Crystal  Symmetry  System  Functional  Softest optical mode frequency at q = 0 (negative if unstable) [cm⁻¹]
Co6 Pt3 Ta1 Ti2  Pmm2, #25  -  EAM (force field)  67.99
BaCu2S2  I4/mmm  +1% uniaxial strain along [100]  PET-MAD-S 1.6 (machine-learned potential)  72.15
Hg1 S4 Zn3  P3m1, #156  -  PBE  30.22
Ge1 O4 Sn1  I-4m2, #119  -1.2% strain applied along the [001] axis  r2SCAN  148.2
As1 Ni2 P1  Amm2, #38  -  PET-OMat-S (machine-learned potential)  -44.34
antifluorite dimagnesium stannide  -  -  PBE  184.6
Li2 Nb1 O6 Sb1  R-3, #148  -  PBE  103.2
Ca1 Cd1 Cl4  -  sheet, with the lattice vectors of CaZnCl4  PBEsol  53.73